Calculated properties

## HfO4Zr (space group #7), scandium incorporated on the hafnium sublattice complexed with lanthanum incorporated on the zirconium sublattice, polar orthorhombic phase, Hf and Zr in alternate (001) planes, charge -1, spin 1/2, about C1 symmetry, nucleus: Zr with 7 O at 2.03 to 2.28 Å, 2.09 Å from the atom with the most spin
PBEsol on HSE06 geometries results
remark: this charge is never the stable one; the isotropic part is numerically unsure by about 3 MHz; the isotropic part lacks core polarization
isotropic component of the ⁹¹Zr hyperfine tensor: 10.8 MHz